Simulation summary

At the r2SCAN meta-GGA level, Ga2SeO6 (No. 136) shows an average QTAIM atomic volume of Ga of 6.8 Å3, an average QTAIM atomic volume of Se of 6.3 Å3 and an average QTAIM atomic volume of O of 11.1 Å3.
At the r2SCAN+rVV10 level, BiSb7Te12 (C2/m) shows an average QTAIM atomic volume of Bi of 26.9 Å3, an average QTAIM atomic volume of Sb of 25.8 Å3 and an average QTAIM atomic volume of Te of 37.9 Å3.